Compound & Space group & System & Method & Result \\
\hline
SnHfSe(001) slab & P4/nmm & slab: large & r²SCAN & r²SCAN ΔE$_{ads}$(H) 0.08 eV \\
Al$_{2}$AuNb(111) slab & P4/mmm & - & r²SCAN & r²SCAN ΔE$_{ads}$(H) -0.663 eV \\
IrPt5 & P-3m1 & (0001) surface, slab: large & r²SCAN & r²SCAN ΔE$_{ads}$(H) -0.59 eV; adsorption energy of CO calculated with the r²SCAN functional -2.006 eV; r2SCAN adsorption energy of H relative to that of CO 1.42 eV \\
AlZn$_{2}$Ti$_{2}$(121) slab & P4/m & slab: large & r²SCAN & r²SCAN ΔE$_{ads}$(H) -1.07 eV; adsorption energy of OH calculated with the r²SCAN functional -2.37 eV; r2SCAN adsorption energy of H relative to that of OH 1.30 eV \\
B2 nickel monoaluminide(110) slab & - & - & r²SCAN & r²SCAN ΔE$_{ads}$(H) -0.44 eV \\
NbB$_{3}$(001) slab & C2/c & - & r²SCAN & r²SCAN ΔE$_{ads}$(H) -0.657 eV \\
Zr4RhAg & P4/mmm & (001) surface & r²SCAN & r²SCAN ΔE$_{ads}$(H) -0.949 eV \\
Ir3Sn7 & Im-3m & - & r²SCAN & r²SCAN ΔE$_{ads}$(H) -0.282 eV; adsorption energy of CO calculated with the r²SCAN functional -1.85 eV; r2SCAN adsorption energy of H relative to that of CO 1.57 eV \\
Al$_{3}$Fe$_{2}$Si(111) slab & Fd$\bar{3}$m & - & r²SCAN & r²SCAN ΔE$_{ads}$(H) -0.75 eV; r²SCAN ΔE$_{ads}$(N) -2.29 eV; hydrogen adsorption energy minus nitrogen adsorption energy with the r2SCAN meta-GGA functional 1.54 eV \\
Ti5SiSb2 & I4/mcm & (100) surface & r²SCAN & r²SCAN ΔE$_{ads}$(H) -1.27 eV; r²SCAN ΔE$_{ads}$(N) -2.81 eV; hydrogen adsorption energy minus nitrogen adsorption energy with the r2SCAN meta-GGA functional 1.532 eV \\
Zn$_{3}$Ni$_{4}$Mn(01$\bar{1}$8) slab & R$\bar{3}$m & - & r²SCAN & r²SCAN ΔE$_{ads}$(H) -0.80 eV; r²SCAN ΔE$_{ads}$(S) -2.46 eV; hydrogen adsorption energy minus sulfur adsorption energy with the r2SCAN meta-GGA functional 1.66 eV \\
Pd$_{2}$RaSb(101) slab & Pnma & - & r²SCAN & r²SCAN ΔE$_{ads}$(H) -0.70 eV; adsorption energy of CO calculated with the r²SCAN functional -1.772 eV; r2SCAN adsorption energy of H relative to that of CO 1.07 eV \\